DFT results

formula & space group & system & theory & remark & result \\
\hline
Si0.5Ge0.5(100)-(2×1), with one H on each dimer atom & - & etch step (*Ge)2(*GeH)SiH + HCl(g) → (*Ge)2SiHCl + *GeH2 (HCl breaking the Si-Ge dimer bond), at a site where one Si atom starts bonded to H at 1.49, Ge at 2.38, Ge at 2.39, Ge at 2.44 Å, 1.22 nm² cell & transition-state theory on RPBE//r2SCAN+rVV10 & r2SCAN+rVV10 missed its lab check on barriers; one random arrangement of the alloy & log10(rate/s⁻¹) per free site, from the gas at 1 Torr and 25 °C -22.9; log10(rate/s⁻¹) per free site, from the gas at 1 Torr and 250 °C -11.7; log10(rate/s⁻¹) per free site, from the gas at 1 Torr and 600 °C -5.6 \\
an α-In2Se3-type monolayer of In2Se3 & - & at -4% biaxial strain, in a form with sixfold metals and the middle anion moved along a lattice vector, on the polar form's lattice & r2SCAN meta-GGA & not checked against measurements & total energy referenced to the polar state -46.45 meV per 5-atom cell \\
adsorbate-free Ru(0001) surface & - & ordered monolayer of the thiol C12H26S (R-SH → RS* + ½ H2, R = dodecyl), 3.97 × 10¹⁴ molecules/cm², 1 per cell & rev-vdW-DF2 & - & n(gauche) for the tail bonds 0 per cell; avg. no. of bonds to substrate 3 per molecule; average S–Ru bond length (molecule–surface) 2.58 Å \\
α-cristobalite SiO2(101) with 4.9 Cl per nm² & - & surface Cl atom (bonded to Si; level with the surface's top heavy atom; one of 4 alike) & PBEsol ΔSCF on r2SCAN+rVV10 geometries & its lab check passed, but had no case like this & Cl 2p3/2 core-electron binding energy (CEBE) relative to vacuum after calibration to a single measured line 205.90 eV \\
polar orthorhombic (Pca21) Hf0.5Zr0.5O2 with Be on 3.12% of the cation sites and compensating vacancies on 1.56% of the O sites & - & (001) film at 0% biaxial strain, one quasi-random Zr16Hf15BeO63 cell, single domain, axis 1 the long one and 3 along the polarization as counted from fluorite & DFT-LDA & not checked against measurements & d33,eff of a clamped film along the film normal -4.14 pm/V \\
bare monoclinic HfO2(-111) & - & Cl atom (in Cl4Si2; bonded to Si, and to Hf of the surface; one of 2 alike) of reacted Si2Cl6 (split into Cl4Si2 (on Hf and O) and 2 × Cl (on Hf)), coverage 0.76 per nm² & PBEsol ΔSCF on r2SCAN+rVV10 geometries & not checked against measurements; other products may be lower & Cl 2p3/2 core-level shift (CLS) from the line of Cl bound to Si in gas-phase Si₂Cl₆ -0.71 eV \\
reaction Ge(NH₂)(g) → Ge(g) + NH₂(g) & - & - & r2SCAN-D4//ωB97X-D3(BJ) & not checked against measurements; an atom's spin-orbit lowering may be too small & energy required to break the bond at T = 0 K 3.61 eV \\
an O vacancy with added F near the interface of amorphous Al2O3 on amorphous InGaZnO4 & - & 0.7 Å into the amorphous InGaZnO4 from interface 2 & r2SCAN meta-GGA & one site in one model; a lower structure may be missing; not checked against measurements & passivation reaction energy referenced to F₂ molecules, with the Fermi level at mid-gap of amorphous InGaZnO₄ (negative = exothermic) -4.37 eV; reaction energy of passivation by HF with release of 1/2 H₂, Fermi level at midgap of amorphous InGaZnO₄ (negative = exothermic) -1.55 eV \\
gas-phase ion-pair formation e⁻ + InCl2(SMe) → InCl2⁻ + SMe⁺ + e⁻ & - & - & CCSD(T)//ωB97X-D3(BJ) & not checked against measurements & thermochemical threshold at 0 K 8.69 eV \\
Br-covered Ge(111) with one adatom bound to each topmost Ge & - & etch step (*Ge)3GeBr + HBr(g) → (*Ge)2GeBr2 + *GeH (HBr breaking the Ge-Ge back bond), in-plane cell area of 1.25 nm² & HSE06-D3(BJ)//r2SCAN+rVV10 with a ωB97M-V cluster correction & not checked against measurements & reactant adsorption energy (negative if bound) -0.20 eV; ΔE (separated reactants → product) 1.84 eV \\
substitutional N at the O site in amorphous InGaZnO₄ & - & at an O site with original In–O bond lengths of 2.05, 2.06 and 2.12 Å & HSE06 (relaxed in HSE06) & a learned potential made the glass; not checked against measurements, and a related check on crystals missed; one site in one model; includes a lasting rearrangement of the glass & U_eff 0.53 eV \\
SiO2 on Si3N4 & - & O vacancy (charge -1; spin moment 1 μB; 2.7 Å into the amorphous SiO2 from the interface; nearest its centre are Si at 1.7 Å, Si at 1.7 Å and O at 2.6 Å) in a stack & PBEsol on HSE06 geometries & atoms' shifts narrowly missed their lab check; one small model of the interface & defect-induced ΔEB(O 1s) (initial state, one atom 3.7 Å from the defect center, higher of 2 distinct values there) -0.52 eV; initial-state O 1s BE with the defect minus that without it, for one atom 3.8 Å from the defect center -0.89 eV; initial-state Si 2p BE with the defect minus that without it, for one atom 3.8 Å from the defect center -0.49 eV \\
removal of one iodine atom from an isolated GeBrI₂ molecule to leave GeBrI & - & - & r2SCAN-D4//ωB97X-D3(BJ) & not checked against measurements & energy required to break the bond at T = 0 K 1.16 eV \\
Pca2_1 Hf₀.₅Zr₀.₅O₂ (101) slab in vacuum (8 cation layers) & - & polar axis c, Hf and Zr in alternate planes, at +3% biaxial strain, with 1 × (OH⁻ added on the positive face and H⁺ added on the negative face) per 39 Å² cell & LDA on r2SCAN+rVV10 geometries & not checked against measurements; sensitive to the arrangement of H & E_vac at the face with positive polarisation charge referenced to E_vac at the face with negative polarisation charge 1.42 eV \\
TiB₂ (titanium diboride) & P6/mmm & B-site Ag (Ag_B) & RPBE on r2SCAN geometries & not checked against measurements; may not be converged with the cell's size & heat of solution of silver (references: bulk Ag and bulk B) 7.26 eV \\
gaseous GaO⁺ & - & triplet, cation of: gallium monoxide & B2GP-PLYP-D3(BJ)//ωB97X-D3(BJ) & the singlet is spin-contaminated, so the true gap is probably about twice this & singlet–triplet electronic energy gap (ES − ET) 0.31 eV \\
gas-phase dissociation Si(OH)3(OEt) → Si(OH)3 + OEt & - & - & ωB97M-V//ωB97X-D3(BJ) & not checked against measurements; a structure keeps a stray imaginary mode & energy required to break the bond at T = 0 K 5.31 eV \\
tetragonal zirconium dioxide & - & Co at an interstitial site (Coᵢ) & DD-RSH-CAM & - & nearest-neighbour distance dNN of Co (neighbour: O), charge -1 2.06 Å \\
nitrogen-on-oxygen substitutional defect in amorphous indium-gallium-zinc oxide (In:Ga:Zn molar ratio of 2:3:1) & - & charge -1, as a nitride ion, with N bonded to Ga at 1.82 Å, Ga at 1.83 Å, In at 2.03 Å & r2SCAN meta-GGA & a learned potential made the glass & wavenumber of the highest harmonic normal mode of the defect in a frozen host 842 cm-1; Bader effective charge of that N -1.62 e \\
tetragonal rutile tin dioxide & - & Sn-site Cd (Cd_Sn), charge state -2 & r2SCAN meta-GGA & such values missed their lab check, which had only other elements & initial-state Sn 3d core-level shift (CLS) in binding energy vs. pristine bulk, mean over 2 atoms 3.2 Å from the defect centre -1.04 eV; initial-state Sn 3d core-level shift (CLS) in binding energy vs. pristine bulk, mean over 3 atoms 3.7 Å from the defect centre -0.74 eV \\
removal of one fluorine atom from an isolated BF(NH₂)₂ molecule to leave B(NH₂)₂ & - & - & B2GP-PLYP-D3(BJ)//ωB97X-D3(BJ) & not checked against measurements & energy required to break the bond at T = 0 K 7.16 eV \\
P-4m2 Si₃Ge with 12.5% P substitution on the Ge sublattice (1.5×10²¹ cm⁻³) & - & ordered alloy, periodic dopants in charge state q = 0, undoped lattice parameters from r2SCAN, w/o SOC & HSE06 on r2SCAN geometries & not checked against measurements & VBM shift upon doping, with host-core alignment -0.115 eV; unfolded spectral weight of the valence band maximum 96 %; atom-projected weight of P at the valence band edge EV 2.4 %; conduction-band shift ΔEc relative to the undoped crystal, aligned at the host cores -0.187 eV; Bloch character retained by the conduction band edge 96 %; fraction of the conduction band edge state on phosphorus 8.6 % \\
clean MgO(100) & - & reaction MgCl2* + TMEDA(g) → MgCl2(TMEDA)* (TMEDA = tetramethylethylenediamine) at a top Mg atom (originally bonded to 5 O), cell area 1.41 nm² & rev-vdW-DF2//r2SCAN+rVV10 & not checked against measurements; a state may be metastable & reaction energy of the ligand uptake step -0.85 eV \\
α-quartz germania & - & O-site N (N_O), charge -1, atom: Ge with 1 N at 1.75 Å and 3 O at 1.79 to 1.80 Å, 1.8 Å from the defect & PBEsol ΔSCF on r2SCAN geometries & such values missed their lab check & change in germanium 2p binding energy from its perfect-crystal value -1.63 eV \\